When a (11-20) slab of hexagonal La2 Pt1 Se1 [P6$_3$/mmc] (4.1 Å thick film) is calculated with r²SCAN, the ionization potential (IP) is 3.3 eV.